DFT results

When the hexagonal Mg(0001)/orthorhombic Si2CN4(100) interface is calculated with r2SCAN+rVV10 (remark: this method failed a lab check: work of separation), the work per unit area to separate the interface into two free surfaces is 1.18 J/m2.
We ran r2SCAN+rVV10 on the cubic BaNbO3(100)/cubic TiN(100) interface and found that its work per unit area to separate the interface into two free surfaces is 3.24 J/m2, its closest atomic contact across the interface is 2.12 Å and its V_CPD is -0.0966 eV.
We ran r2SCAN+rVV10 on the rhombohedral Bi3Se4(0001)/cubic CoSi2(111) interface and found that its work per unit area to separate the interface into two free surfaces is 1.10 J/m2, its closest atomic contact across the interface is 2.36 Å and its V_CPD is -0.504 eV.
When the face-centered cubic Pd(100)/cubic LaS(100) interface is calculated with r2SCAN+rVV10, the work per unit area to separate the interface into two free surfaces is 2.94 J/m2, the closest atomic contact across the interface is 2.48 Å and the V_CPD is 3.09 eV.
We ran r2SCAN+rVV10 on the TiSi2(001) [Fddd]/cubic InP(110) interface (remark: this method failed a lab check: work of separation) and found that its work per unit area to separate the interface into two free surfaces is 1.45 J/m2.
When the monoclinic InTaO4(010)/tetragonal CuInSe2(101) interface, fit 2 is calculated with r2SCAN+rVV10, the work per unit area to separate the interface into two free surfaces is 0.647 J/m2, the closest atomic contact across the interface is 1.96 Å and the interface dipole potential step ΔV is 0.0426 eV.
When bilayer TaMoS4 is calculated with r2SCAN+rVV10 (remark: this method failed a lab check: work of separation), the energy per unit area required to separate the layers is 0.374 J/m2.
We ran r2SCAN+rVV10 on the rhombohedral Bi2Te2Se(0001)/hexagonal MoTe2(0001) interface and found that its work per unit area to separate the interface into two free surfaces is 0.278 J/m2, its closest atomic contact across the interface is 3.80 Å and its interface dipole potential step ΔV is 0.0212 eV.
When the delafossite PtCoO2(0001)/monoclinic In2Ge2O7(010) interface is calculated with r2SCAN+rVV10 (remark: this method failed a lab check: work of separation), the work per unit area to separate the interface into two free surfaces is 2.73 J/m2.
We ran r2SCAN+rVV10 on the cubic GaP(110)/fluorite-type RaF2(110) interface, fit 3 and found that its work per unit area to separate the interface into two free surfaces is 0.204 J/m2, its closest atomic contact across the interface is 3.24 Å and its interface dipole potential step ΔV is 0.240 eV.
When the monoclinic MnPS3(001)/tetragonal KN3(100) interface is calculated with r2SCAN+rVV10, the work per unit area to separate the interface into two free surfaces is 0.227 J/m2, the closest atomic contact across the interface is 3.11 Å and the interface dipole potential step ΔV is -0.105 eV.
When the hexagonal BN(0001)/tetragonal MnO2(101) interface is calculated with r2SCAN+rVV10, the work per unit area to separate the interface into two free surfaces is 0.385 J/m2, the closest atomic contact across the interface is 2.81 Å and the interface dipole potential step ΔV is -0.343 eV.
We ran r2SCAN+rVV10 on Pnma Sb2Se3(100) on F-43m BAs(110) and found that its work per unit area to separate the interface into two free surfaces is 0.385 J/m2, its closest atomic contact across the interface is 2.05 Å and its interface dipole potential step ΔV is -0.516 eV.
When Fm-3m Al(110) on R-3 Ba2BiSbO6(11-20) is calculated with r2SCAN+rVV10 (remark: this method failed a lab check: work of separation), the work per unit area to separate the interface into two free surfaces is 1.74 J/m2.
We ran r2SCAN+rVV10 on Im-3m Ta(110) on Cmcm BaZnOS(010) (remark: this method failed a lab check: work of separation) and found that its work per unit area to separate the interface into two free surfaces is 1.68 J/m2.
When P-6m2 NbN(10-10) on Pnma FeB(210) is calculated with r2SCAN+rVV10, the work per unit area to separate the interface into two free surfaces is 1.86 J/m2, the closest atomic contact across the interface is 1.54 Å and the V_CPD is 0.506 eV.